First-principles data

We ran PBEsol on cubic HfPd7 [#225] (under an applied pressure of 3 GPa) and found that its V/N is 14.8 Å^3/atom.
When orthorhombic LaMn2Si2N [#65] is calculated with PBEsol, the V/N is 13.9 Å^3/atom.
We ran PBEsol on PtPd2Au [P4/mmm] and found that its V/N is 15.2 Å^3/atom.
When tetragonal MgZr2Pt9 [#123] is calculated with HSE06, the V/N is 15.8 Å^3/atom.
When trigonal Mg3Zn3Se5Te [#156] is calculated with PBEsol, the V/N is 25.2 Å^3/atom.
When orthorhombic Mn3PdNi4 [#25] is calculated with PET-OMat-S (machine-learned potential) (remark: not the ground state), the V/N is 12.2 Å^3/atom.
When cubic Cs2LaRuO6 [#225] is calculated with WC, the V/N is 15.9 Å^3/atom.
We ran HSE06 on cubic MoRhCoCu [#216] (remark: not the ground state) and found that its V/N is 13.2 Å^3/atom.